Simulation summary

When the 36 Ga atoms in amorphous phase of In-Ga-Zn-O with 2:3:1 cation stoichiometry (defect-free, quenched sample 6) is calculated with r2SCAN (remark: such values missed their lab check; a learned potential made the glass), the mean absolute C_Q(⁷¹Ga) (all sites) is 17.4 MHz, the mean gallium-71 quadrupolar coupling magnitude C_Q for the 23 atoms with 4 oxygen nearest neighbours is 18.5 MHz and the mean gallium-71 quadrupolar coupling magnitude C_Q for the 13 atoms with 5 oxygen nearest neighbours is 15.5 MHz.